{"compound": "Ca2Y2AgAuTe6", "space_group": "Amm2", "method": "r²SCAN+D3(BJ)-ATM", "remark": "doubtful", "average high-frequency dielectric constant": 9.148, "isotropically averaged refractive index n(λ → ∞)": 3.025}
{"compound": "InPdSc", "space_group": "Cmcm, No. 63", "method": "HSE", "N(E) within ~0.2 eV of E_F [states/eV per atom]": 0.370}
{"compound": "FeC4O4", "space_group": "Ibam", "system": "on the lattice of RuC4O4", "method": "DD-RSH-CAM+SOC", "calculated minimum vertical band gap [eV]": 5.053}
{"compound": "Cu₅Sc", "space_group": "F4̄3m, No. 216", "method": "PET-OMat-S (machine-learned potential)", "volume [A^3/atom]": 13.5}
{"compound": "CuPtScSn", "space_group": "F4̄3m, No. 216", "method": "HSE", "remark": "without LO-TO splitting", "highest-frequency Γ mode without LO–TO splitting [cm-1]": 227}
{"compound": "α-Ti", "space_group": "P6₃/mmc, No. 194", "system": "+0.5% (101̄0) biaxial strain", "method": "HSE03", "N(E) within ~0.2 eV of E_F [states/eV per atom]": 0.651, "Fermi-surface average of v_F [10⁵ m/s]": 3.817}
{"compound": "BaGaInS₄", "space_group": "P4/nbm, No. 125", "method": "SevenNet-0 (machine-learned potential)", "volume [A^3/atom]": 27.5}
{"compound": "Cd2Be2SSe3", "space_group": "Amm2", "method": "r²SCAN", "lowest ω_opt(Γ) (< 0 if imaginary) [cm-1]": 44.85}
{"compound": "Zr4Ti2AgIn", "space_group": "Pm", "method": "GGA-PBEsol", "volume [A^3/atom]": 19.6}
{"compound": "In5AlAs2Sb4", "space_group": "P3m1", "system": "on the lattice of Ga5AlAs2Sb4", "method": "revTPSS", "remark": "doubtful: the gap is so narrow that the bands may be crossed or inverted", "calculated energy band gap [eV]": 0.10}
{"compound": "SrCa3Te2S2", "space_group": "Cmmm", "method": "HSE", "calculated minimum vertical band gap [eV]": 2.731}
{"compound": "Ir6Zn3ZrAl2", "space_group": "Immm", "system": "+0.75% biaxial strain in the (100) plane", "method": "HSE", "N(E) within ~0.4 eV of E_F [states/eV per atom]": 0.177, "strain energy E_s [meV per atom]": 2.130, "avg. in-plane stress (+ = tension) [GPa]": 3.136}
{"compound": "O₈PbSiSn₂", "space_group": "Imm2, No. 44", "method": "GGA-PBEsol", "remark": "doubtful", "lattice thermal conductivity (κ_xx + κ_yy + κ_zz)/3 at room temperature [W/mK]": 9.201, "mean phonon thermal conductivity κ_ph at room temperature, excluding phonon-isotope scattering [W/mK]": 9.294}
{"compound": "CrNi₅", "space_group": "F4̄3m, No. 216", "method": "GGA-PBEsol", "remark": "not the ground state", "formation energy [eV/atom]": 0.19}
{"compound": "SiSSe", "space_group": "C2/m", "method": "rVV10", "calculated minimum vertical band gap [eV]": 2.181}
{"compound": "Al₂Ga₂InP₅", "space_group": "Cm, No. 8", "method": "r²SCAN0", "calculated energy band gap [eV]": 3.02}
{"compound": "B20 AlPd", "system": "+2% (001) biaxial strain", "method": "MEAM (force field)", "strain energy E_s [meV per atom]": 7.081, "avg. in-plane stress (+ = tension) [GPa]": 4.090}
{"compound": "NaPZn", "space_group": "P6₃/mmc, No. 194", "method": "DFT-LDA", "conduction-band effective mass [m_0]": 0.13}
{"compound": "Cs2Li4Br5Cl", "space_group": "I-42m", "method": "r²SCAN", "volume [A^3/atom]": 29.2}
{"compound": "MgRhZr₂", "space_group": "P4mm, No. 99", "system": "pressurized to 6 GPa", "method": "MACE-MPA-0 (machine-learned potential)", "volume [A^3/atom]": 18.5}
{"compound": "Cs₂LaLuS₄", "space_group": "P3̄m1, No. 164", "method": "r²SCAN+D3(BJ)-ATM", "volume [A^3/atom]": 29.9}
{"compound": "Sr6Ag3Al2Sn", "space_group": "C2", "method": "rMS-RPBEl", "remark": "doubtful: it relaxed to a cell whose proportions differ from the given one's by over 8%", "formation energy [eV/atom]": -0.28}
{"compound": "WMo5", "space_group": "Cmmm", "method": "r²SCAN", "mass density [g/cm3]": 11.71, "average distance from each atom to its closest neighbor [Å]": 2.729, "lattice parameter a [Å]": 4.463, "unit cell dimension b [Å]": 9.471, "lattice constant c [Å]": 4.453, "average distance from the W site to its 8 nearest neighbors [Å]": 2.732}
{"compound": "Co₃Fe₂Mn", "space_group": "P4/mmm, No. 123", "method": "MS1", "remark": "doubtful: it includes the strain energy of another functional's geometry", "formation energy [eV/atom]": -0.26}
{"compound": "Au₂IrMg₃", "space_group": "P4/mmm, No. 123", "method": "GGA-PBEsol", "bulk resistivity at room temperature [micro-ohm cm]": 7.6}
{"compound": "Al₅As₂P₂Sb", "space_group": "Imm2, No. 44", "method": "GGA-PBEsol", "calculated energy band gap [eV]": 0.84}
{"compound": "Br₄MnRb₂", "space_group": "I4/mmm, No. 139", "method": "PBEsol+DMFT", "remark": "not the ground state", "largest paramagnetic-state d-shell local moment at long times [Bohr magnetons]": 4.856, "max. d-shell μ_inst [Bohr magnetons]": 4.870}
{"compound": "Ni3In", "space_group": "P63/mmc", "system": "-0.8% uniaxial strain along [1-100]", "method": "r²SCAN+rVV10", "N(E) within ~0.2 eV of E_F [states/eV per atom]": 0.843, "spin polarization near E_F [%]": -61.26, "largest atomic spin magnetic moment [Bohr magnetons]": 0.330, "strain energy E_s [meV per atom]": 0.447, "uniaxial stress σ (positive in tension) [GPa]": -1.420}
{"compound": "Ni₂TeY₂", "space_group": "P6̄m2, No. 187", "method": "r²SCAN", "formation energy [eV/atom]": -0.87}
{"compound": "MgSTe₃Zn₃", "space_group": "Pmm2, No. 25", "method": "GGA-PBEsol", "conduction-band effective mass [m_0]": 0.13}
{"compound": "CN₃TaV₃", "space_group": "P4mm, No. 99", "method": "DFT-LDA", "remark": "doubtful: it includes the strain energy of another functional's geometry", "formation energy [eV/atom]": -1.14}
{"compound": "Ba2LaHfO6", "space_group": "C2/m", "method": "OFR2", "formation energy [eV/atom]": -3.12}